Relaxed structures from a DFT study of these cases, among others:
- the reaction HCl(g) → HCl(surface, split or whole) on hydroxylated β-Ga2O3(010), with 5.8 terminal OH and 5.8 bridging OH per nm², after adsorbing 0.7 HCl per nm²
- the removal of one surface atom as H2O(g) on hydroxylated β-Ga2O3(010), with 5.8 terminal OH and 5.8 bridging OH per nm², after adsorbing 0.7 HCl per nm²
- the reaction HCl(g) → HCl(surface, split or whole) on hydroxylated β-Ga2O3(010), with 5.8 terminal OH and 5.8 bridging OH per nm², after adsorbing 1.5 HCl per nm²
- the removal of one surface atom as H2O(g) on hydroxylated β-Ga2O3(010), with 5.8 terminal OH and 5.8 bridging OH per nm², after adsorbing 1.5 HCl per nm²
- the reaction HCl(g) → HCl(surface, split or whole) on hydroxylated β-Ga2O3(010), with 5.8 terminal OH and 5.8 bridging OH per nm², after adsorbing 2.9 HCl per nm²
- the removal of one surface atom as GaCl3(g) on hydroxylated β-Ga2O3(010), with 5.8 terminal OH and 5.8 bridging OH per nm², after adsorbing 2.9 HCl per nm²
- the removal of one surface atom as H2O(g) on hydroxylated β-Ga2O3(010), with 5.8 terminal OH and 5.8 bridging OH per nm², after adsorbing 2.9 HCl per nm²
- the reaction HCl(g) → HCl(surface, split or whole) on hydroxylated β-Ga2O3(010), with 5.8 terminal OH and 5.8 bridging OH per nm², after adsorbing 4.4 HCl per nm²

They can include metastable forms and reference structures, such as a clean host or a free molecule. Learned potentials proposed many of the starting structures, and made any amorphous part.

The surface at one coverage (Cl8Ga48H40O88), relaxed in r2SCAN+rVV10 with the first 64 atoms held:
184
Lattice="11.595 0 0 -2.9132 11.8541 0 0 0 31" pbc="T T F"
H 0.086 2.013 2
H 5.876 2.017 2.003
H 3.481 5.823 2.08
H 9.279 5.826 2.08
H 0.776 6.104 2.14
H 6.575 6.106 2.142
H 3.143 9.469 2.338
H 8.938 9.467 2.337
O 2.661 6.245 2.365
O 8.458 6.245 2.366
O -0.102 5.953 2.536
O 5.697 5.956 2.537
O 2.764 10.25 2.752
O 8.56 10.249 2.75
O -0.211 1.915 2.909
O 5.583 1.913 2.912
H -0.789 7.461 3.334
H 5.008 7.463 3.335
H 4.661 0.448 3.402
H 10.461 0.448 3.402
H -1.98 11.414 3.382
H 3.818 11.414 3.382
H 4.384 3.201 3.571
H 10.173 3.206 3.567
Ga 0.117 4.928 4.009
Ga 5.914 4.929 4.009
Ga 2.827 6.977 3.999
Ga 8.624 6.977 4
O 1.466 0.061 4.066
O 7.263 0.061 4.067
O -1.32 7.886 4.054
O 4.477 7.888 4.054
O 1.3 11.826 4.138
O 7.098 11.827 4.137
O 1.547 3.789 4.156
O 7.344 3.789 4.156
O 4.306 3.982 4.152
O 10.102 3.982 4.155
O 1.374 8.075 4.207
O 7.172 8.075 4.207
Ga 1.709 9.922 4.244
Ga 7.506 9.922 4.243
Ga 1.116 1.959 4.26
Ga 6.912 1.959 4.261
Ga 2.921 4.041 5.534
Ga 8.717 4.042 5.535
Ga 4.236 1.048 5.644
Ga 10.034 1.049 5.644
O 2.686 2.036 5.598
O 8.483 2.036 5.598
O 0.06 5.902 5.586
O 5.857 5.903 5.587
O 2.857 5.961 5.554
O 8.654 5.961 5.554
Ga -0.029 7.827 5.558
Ga 5.768 7.827 5.558
O 0.17 9.835 5.603
O 5.967 9.835 5.604
Ga -1.381 10.825 5.586
Ga 4.416 10.825 5.587
O 2.834 9.941 5.747
O 8.632 9.941 5.747
O 0.026 1.931 5.768
O 5.823 1.93 5.769
O 1.541 3.866 7.131
O 7.338 3.866 7.131
O 4.135 3.987 7.082
O 9.932 3.987 7.083
Ga -0.044 4.846 7.088
Ga 5.754 4.846 7.089
Ga 2.911 7.002 7.073
Ga 8.708 7.002 7.073
O -1.276 7.873 7.059
O 4.521 7.873 7.059
O 1.332 7.993 7.133
O 7.129 7.994 7.133
O 4.27 0.041 7.174
O 10.068 0.042 7.173
Ga 1.322 1.889 7.213
Ga 7.12 1.888 7.214
Ga 1.546 9.975 7.192
Ga 7.343 9.976 7.192
O -1.403 11.823 7.152
O 4.394 11.823 7.153
Ga 2.954 4.072 8.607
Ga 8.751 4.072 8.608
O 0.015 5.873 8.618
O 5.812 5.873 8.618
O 2.809 5.982 8.604
O 8.607 5.982 8.605
Ga -0.098 7.791 8.603
Ga 5.699 7.791 8.603
O 0.118 9.789 8.613
O 5.916 9.789 8.613
Ga 4.327 1.1 8.678
Ga 10.124 1.1 8.677
O 0.126 1.99 8.713
O 5.923 1.989 8.714
O 2.739 2.081 8.66
O 8.536 2.081 8.661
O 2.734 9.901 8.702
O 8.532 9.901 8.701
Ga -1.456 10.757 8.666
Ga 4.341 10.756 8.666
Ga 2.849 7.003 10.134
Ga 8.647 7.003 10.135
O -1.333 7.84 10.073
O 4.464 7.84 10.072
O 1.492 0.005 10.154
O 4.315 0.04 10.166
O 7.289 0.005 10.155
O 10.113 0.04 10.165
Ga 1.348 1.926 10.22
Ga 7.145 1.925 10.22
O 1.509 3.921 10.195
O 7.306 3.921 10.195
O 4.137 4.042 10.16
O 9.934 4.042 10.16
Ga -0.061 4.906 10.176
Ga 5.737 4.906 10.176
O 1.296 7.994 10.173
O 7.093 7.995 10.173
Ga 1.468 9.969 10.158
Ga 7.266 9.97 10.158
H -1.762 11.354 10.917
H 4.035 11.354 10.917
O 0.021 9.829 11.439
O 5.819 9.829 11.439
O 2.725 2.116 11.588
O 8.522 2.115 11.588
Ga 4.149 1.008 11.717
Ga 9.947 1.008 11.717
O -0.004 1.89 11.65
O 5.793 1.89 11.651
Ga 2.907 4.005 11.654
Ga 8.704 4.005 11.655
O 2.75 5.92 11.656
O 8.547 5.92 11.657
O -0.057 6.006 11.685
O 5.741 6.006 11.686
Ga -0.248 7.956 11.68
Ga 5.55 7.956 11.679
O 2.824 10.089 11.674
O 8.621 10.09 11.674
H 3.252 9.244 12.106
H 9.05 9.244 12.107
H 0.236 10.347 12.238
H 6.034 10.347 12.238
H 0.633 5.742 12.32
H 6.432 5.743 12.319
H 3.159 6.466 12.37
H 8.956 6.466 12.37
H 2.356 10.563 12.405
H 8.154 10.564 12.405
H 0.397 2.235 12.469
H 6.195 2.233 12.47
O -1.874 8.044 12.665
O 3.924 8.044 12.665
O 1.175 11.664 13.073
O 6.973 11.664 13.073
O 4.159 4.02 13.229
O 9.957 4.02 13.229
H -0.651 4.07 13.266
H 5.147 4.071 13.265
Cl 1.312 3.946 13.567
Cl 7.11 3.946 13.568
H -1.73 8.153 13.61
H 4.068 8.152 13.611
Cl 0.98 7.986 13.783
Cl 6.777 7.986 13.785
H 3.846 3.539 14.011
H 9.642 3.541 14.012
Cl -1.664 11.269 14.645
Cl 4.132 11.277 14.641
Ga 3.343 0.008 14.683
Ga 9.14 0.01 14.682
H 1.135 9.525 15.056
H 6.93 9.525 15.053
O 1.243 10.347 15.626
O 7.036 10.346 15.626
H 2.202 10.481 15.725
H 7.994 10.48 15.73
Cl 3.839 1.795 15.754
Cl 9.641 1.795 15.755
